Simulation summary

Q: What does DFT-r2SCAN give for a Si_Al center in zinc-blende aluminum phosphide (#216) (defect charge of +1)?
A: The distance from Si to P (the 4 nearest P) is 2.29 Å and the stretching force constant between Si and P (the 4 nearest P) is 7.0 eV/Å².